Calculated properties

formula, case, functional, remark, thermodynamic charge-state transition energy (+1/-1) measured from the valence band top of amorphous Al2O3 [eV]
O vacancy with added F near the amorphous Al2O3/amorphous SiO2 interface, 0.6 angstroms inside the Al2O3 (amorphous) from interface 1, HISS, one site in one model; includes a wider rearrangement of the stack; an unsure charge correction; the same calculation in HSE06 missed its lab check, 5.42